First-principles data

AgZn2AlTe4 (I-42m) by a search for surface states (r2SCAN+rVV10) (remark: may differ on a face or cut of like energy) -> theoretical energy range of the band gap covered by surface states 0.00 eV, theoretical extension of filled surface states into the gap from the valence band edge 0.00 eV, theoretical extension of empty surface states into the gap from the conduction band edge 0.00 eV
MgBe3Se4 (Amm2), face: (1 0 0) by a search for surface states (r2SCAN+rVV10) -> theoretical energy range of the band gap covered by surface states 0.13 eV, theoretical extension of filled surface states into the gap from the valence band edge 0.00 eV, theoretical extension of empty surface states into the gap from the conduction band edge 0.13 eV
Mg2GeO4 (Pnma) by a search for surface states (r2SCAN) -> theoretical energy range of the band gap covered by surface states 0.17 eV, theoretical extension of filled surface states into the gap from the valence band edge 0.09 eV, theoretical extension of empty surface states into the gap from the conduction band edge 0.07 eV
pseudowollastonite-type BaGeO3 (C2/c) by a search for surface states (r2SCAN) (remark: may differ on a face or cut of like energy) -> theoretical energy range of the band gap covered by surface states 0.81 eV, theoretical extension of filled surface states into the gap from the valence band edge 0.81 eV, theoretical extension of empty surface states into the gap from the conduction band edge 0.00 eV
MgBaO₂ (P3₁21, trigonal) by a search for surface states (r2SCAN) (remark: may differ on a face or cut of like energy) -> theoretical energy range of the band gap covered by surface states 1.33 eV, theoretical extension of filled surface states into the gap from the valence band edge 0.39 eV, theoretical extension of empty surface states into the gap from the conduction band edge 0.94 eV
Mg₃SeS₂ (Immm, orthorhombic) by a search for surface states (r2SCAN+rVV10) (remark: may differ on a face or cut of like energy) -> theoretical energy range of the band gap covered by surface states 0.20 eV, theoretical extension of filled surface states into the gap from the valence band edge 0.00 eV, theoretical extension of empty surface states into the gap from the conduction band edge 0.20 eV
Ca₂SbI (R3̄m, rhombohedral) by a search for surface states (r2SCAN+rVV10) (remark: may differ on a face or cut of like energy) -> theoretical energy range of the band gap covered by surface states 0.00 eV, theoretical extension of filled surface states into the gap from the valence band edge 0.00 eV, theoretical extension of empty surface states into the gap from the conduction band edge 0.00 eV
AgLaO₂ (R3̄m, rhombohedral), face: (0 1 2), atoms: as cut by a search for surface states (r2SCAN) -> theoretical energy range of the band gap covered by surface states 0.43 eV, theoretical extension of filled surface states into the gap from the valence band edge 0.43 eV, theoretical extension of empty surface states into the gap from the conduction band edge 0.00 eV
cristobalite-type BAsO₄ (I4̄, tetragonal) by a search for surface states (r2SCAN) -> theoretical energy range of the band gap covered by surface states 1.31 eV, theoretical extension of filled surface states into the gap from the valence band edge 1.31 eV, theoretical extension of empty surface states into the gap from the conduction band edge 0.00 eV
ordered In₀.₂₅Al₀.₇₅As (Pmn2₁, orthorhombic) by a search for surface states (r2SCAN) (remark: may differ on a face or cut of like energy) -> theoretical energy range of the band gap covered by surface states 0.17 eV, theoretical extension of filled surface states into the gap from the valence band edge 0.00 eV, theoretical extension of empty surface states into the gap from the conduction band edge 0.17 eV
Al₂MgAs₂Te (Cmc2₁, orthorhombic) by a search for surface states (r2SCAN) -> theoretical energy range of the band gap covered by surface states 0.27 eV, theoretical extension of filled surface states into the gap from the valence band edge 0.00 eV, theoretical extension of empty surface states into the gap from the conduction band edge 0.27 eV
Al₃CaBO₇ (P1̄, triclinic) by a search for surface states (r2SCAN) -> theoretical energy range of the band gap covered by surface states 0.94 eV, theoretical extension of filled surface states into the gap from the valence band edge 0.90 eV, theoretical extension of empty surface states into the gap from the conduction band edge 0.04 eV
GaTlTe₂ (C2, monoclinic) by a search for surface states (r2SCAN) (remark: a learned potential puts a cut that couldn't be used 0.13 J/m² lower) -> theoretical energy range of the band gap covered by surface states 0.12 eV, theoretical extension of filled surface states into the gap from the valence band edge 0.12 eV, theoretical extension of empty surface states into the gap from the conduction band edge 0.00 eV
HfSrN₂ (P4/nmm, tetragonal) by a search for surface states (r2SCAN) -> theoretical energy range of the band gap covered by surface states 0.35 eV, theoretical extension of filled surface states into the gap from the valence band edge 0.03 eV, theoretical extension of empty surface states into the gap from the conduction band edge 0.32 eV
MgSrSbCl (R3̄m, rhombohedral), face: (1 1 0), atoms: as cut by a search for surface states (r2SCAN+rVV10) -> theoretical energy range of the band gap covered by surface states 0.35 eV, theoretical extension of filled surface states into the gap from the valence band edge 0.00 eV, theoretical extension of empty surface states into the gap from the conduction band edge 0.35 eV
BeGeN₂ (I4̄2d, tetragonal) by a search for surface states (r2SCAN) (remark: may differ on a face or cut of like energy) -> theoretical energy range of the band gap covered by surface states 1.31 eV, theoretical extension of filled surface states into the gap from the valence band edge 0.37 eV, theoretical extension of empty surface states into the gap from the conduction band edge 0.94 eV
Sc4Hf3O12 (P-1) by a search for surface states (r2SCAN) -> theoretical energy range of the band gap covered by surface states 0.31 eV, theoretical extension of filled surface states into the gap from the valence band edge 0.27 eV, theoretical extension of empty surface states into the gap from the conduction band edge 0.04 eV
beta-AlGaO₃ by a search for surface states (r2SCAN) -> theoretical energy range of the band gap covered by surface states 0.08 eV, theoretical extension of filled surface states into the gap from the valence band edge 0.00 eV, theoretical extension of empty surface states into the gap from the conduction band edge 0.08 eV
In₂MgTe₄ (I4̄, tetragonal) by a search for surface states (r2SCAN+rVV10) (remark: may differ on a face or cut of like energy) -> theoretical energy range of the band gap covered by surface states 0.50 eV, theoretical extension of filled surface states into the gap from the valence band edge 0.50 eV, theoretical extension of empty surface states into the gap from the conduction band edge 0.00 eV
AgAl3As2S2 (Pmc21) by a search for surface states (r2SCAN) -> theoretical energy range of the band gap covered by surface states 0.00 eV, theoretical extension of filled surface states into the gap from the valence band edge 0.00 eV, theoretical extension of empty surface states into the gap from the conduction band edge 0.00 eV
Ga₃Cu₃Si₅P₈S₄ (I4̄, tetragonal) by a search for surface states (r2SCAN) -> theoretical energy range of the band gap covered by surface states 0.00 eV, theoretical extension of filled surface states into the gap from the valence band edge 0.00 eV, theoretical extension of empty surface states into the gap from the conduction band edge 0.00 eV
SiO₅S (C2/c, monoclinic) by a search for surface states (r2SCAN) -> theoretical energy range of the band gap covered by surface states 0.53 eV, theoretical extension of filled surface states into the gap from the valence band edge 0.47 eV, theoretical extension of empty surface states into the gap from the conduction band edge 0.06 eV
Be₂MgN₂ (P3̄m1, trigonal) by a search for surface states (r2SCAN) -> theoretical energy range of the band gap covered by surface states 1.66 eV, theoretical extension of filled surface states into the gap from the valence band edge 0.00 eV, theoretical extension of empty surface states into the gap from the conduction band edge 1.66 eV